Computed values

| compound | space group | system | method | remark | result |
|---|---|---|---|---|---|
| RhCu2 | I4/mmm | - | revPBE | - | average DOS within approximately ±0.2 eV of the Fermi level 1.070 states/eV per atom; mean Fermi velocity ⟨vF⟩ 3.187 10⁵ m/s |
| YZrCl2 | - | 2D sheet, +2.4% biaxial strain in its plane | PBE | - | average DOS within approximately ±0.2 eV of the Fermi level 0.902 states/eV per atom; energy difference ΔE with respect to the unstrained lattice 9.816 meV/atom; mean in-plane 2D stress (positive = tensile) 2.277 N/m |
| ordered GaSb0.5As1.5 | #44 | - | PBE | - | average DOS within approximately ±0.2 eV of the Fermi level 0.200 states/eV per atom |
| NiCu3Al4 | P4/mmm | -1.5% biaxial strain in the (110) plane | PBEsol | - | average DOS within approximately ±0.2 eV of the Fermi level 0.215 states/eV per atom; energy difference ΔE with respect to the unstrained lattice 5.128 meV/atom; half-trace of the in-plane stress tensor (compression negative) -3.968 GPa |
| InS | P63mc | - | revPBE | doubtful | average DOS within approximately ±0.2 eV of the Fermi level 0.385 states/eV per atom |
| ordered NiSi0.25Ge0.75 | #6 | -2% uniaxial strain along [010] | PBEsol | - | average DOS within approximately ±0.2 eV of the Fermi level 0.276 states/eV per atom; energy difference ΔE with respect to the unstrained lattice 1.934 meV/atom; uniaxial stress (tension positive) -2.073 GPa |
| PtCoNiAl | P4mm | - | r2SCAN | - | average DOS within approximately ±0.2 eV of the Fermi level 0.914 states/eV per atom; mean Fermi velocity ⟨vF⟩ 2.524 10⁵ m/s; spin polarization near the Fermi level -45.04 %; maximum site-projected spin moment 1.617 μ_B |
| SbAlP2 | #160 | - | PBEsol | doubtful | average DOS within approximately ±0.2 eV of the Fermi level 0.104 states/eV per atom |
| NiAg2Cu4 | I4mm | -3% biaxial strain in the (001) plane | revTPSS | - | average DOS within approximately ±0.2 eV of the Fermi level 0.384 states/eV per atom |
| Hf2CoNi2Si4 | Imm2 | at 10 GPa | SCAN | - | average DOS within approximately ±0.2 eV of the Fermi level 0.411 states/eV per atom |
| MoTeSe | #156 | - | WC | doubtful | average DOS within approximately ±0.2 eV of the Fermi level 0.320 states/eV per atom |
| BaSc2Zr | #187 | - | PBE | - | average DOS within approximately ±0.2 eV of the Fermi level 1.453 states/eV per atom |
| TiReTe4 | #187 | - | LDA | - | average DOS within approximately ±0.2 eV of the Fermi level 0.715 states/eV per atom |
| MnIr3 | P63/mmc | - | r2SCAN | not the ground state | average DOS within approximately ±0.2 eV of the Fermi level 1.027 states/eV per atom; spin polarization near the Fermi level 54.01 %; maximum site-projected spin moment 3.032 μ_B |
| CaWO3 | Pm-3m | at 6 GPa | r2SCAN | - | average DOS within approximately ±0.2 eV of the Fermi level 0.309 states/eV per atom |
| Cr3Fe3Ge2 | #38 | - | PBEsol | - | average DOS within approximately ±0.2 eV of the Fermi level 0.916 states/eV per atom; spin polarization near the Fermi level 1.19 %; maximum site-projected spin moment 1.946 μ_B |
| Ti3WIrCu5 | #38 | at 6 GPa | WC | - | average DOS within approximately ±0.2 eV of the Fermi level 0.682 states/eV per atom |
| NiAs-type AlP | P63/mmc | - | WC | - | average DOS within approximately ±0.2 eV of the Fermi level 0.169 states/eV per atom; mean Fermi velocity ⟨vF⟩ 5.767 10⁵ m/s |
| Fe2CoPt | #47 | - | PBEsol | - | average DOS within approximately ±0.2 eV of the Fermi level 1.088 states/eV per atom; mean Fermi velocity ⟨vF⟩ 2.867 10⁵ m/s; spin polarization near the Fermi level -52.44 %; maximum site-projected spin moment 2.655 μ_B |
| Pd2NiSi6 | #164 | on the lattice of Co2NiSi6 | PBE | - | average DOS within approximately ±0.2 eV of the Fermi level 0.285 states/eV per atom |
| CoAg | #187 | - | PBEsol | - | average DOS within approximately ±0.2 eV of the Fermi level 1.144 states/eV per atom; mean Fermi velocity ⟨vF⟩ 3.054 10⁵ m/s; spin polarization near the Fermi level -73.28 %; maximum site-projected spin moment 1.809 μ_B |
| HfZr2Se6 | #139 | - | SCAN | doubtful | average DOS within approximately ±0.2 eV of the Fermi level 0.239 states/eV per atom |
| NbSi2O6 | #21 | - | LDA | - | average DOS within approximately ±0.2 eV of the Fermi level 0.283 states/eV per atom |
| Cu2NiPb | Fm-3m | - | optB88-vdW | - | average DOS within approximately ±0.2 eV of the Fermi level 0.471 states/eV per atom; mean Fermi velocity ⟨vF⟩ 6.354 10⁵ m/s |